Computed values

| Compound | Space group | Case | Functional | Remark | Mean atomic volume [Å^3/atom] |
|---|---|---|---|---|---|
| WMoN₂ | P3̄m1, no. 164 | (0001) in-plane biaxial strain of +2% | DFT (PBE) | - | 10.5 |
| ZrTaNbN3 | C2 | - | PET-MAD-S 1.6 (machine-learned potential) | - | 11.3 |
| ZnCdSeTe | P3m1, no. 156 | (112̄0) in-plane biaxial strain of -1% | Stillinger-Weber (force field) | - | 27.7 |
| MnAu₂ | I4/mmm, no. 139 | (001) in-plane biaxial strain of +0.8% | vdW-DF-cx | - | 16.3 |
| Ba₂SrTi₃O₉ | Cm, no. 8 | (001) in-plane biaxial strain of -1% | r2SCAN meta-GGA | - | 12.4 |
| Ni₃In₅Sn₃Sb | Amm2, no. 38 | - | DFT-LDA | - | 21.3 |
| WMo3S8 | Imm2 | -1% uniaxial strain along [001] | GFN1-xTB (tight binding) | doubtful: it relaxed to a cell whose proportions differ from the given one's by over 8% | 17.5 |
| Sr₂FeVO₆ | P4/mmm, no. 123 | - | PET-OMat-S (machine-learned potential) | - | 12.1 |